Computed values

DFT-r2SCAN run on underdense amorphous InGaZnO₄ of density 5.24 g/cm³, Zn atom (bonded to 4 O; 3.66 Å from the defect) at interstitial H (charge -1; as a hydroxyl; nearest metals Zn at 2.4 Å, In at 2.6 Å, In at 3.0 Å, Ga at 3.2 Å and Ga at 3.2 Å) (remark: not checked against measurements; a learned potential made the glass; metals trap two of the electrons, and in HSE06 such forms are almost never as stable as charge +1; includes a lasting rearrangement of the glass; without the cell's charged background, about 0.2 eV higher per unit of positive charge; with the core hole its sign may differ) finished: initial-state ΔBE(Zn 1s) vs. the Zn mean in the defect-free film = 0.15 eV, ΔEB(Zn 1s, initial state) with respect to the same site in the defect-free cell = 0.08 eV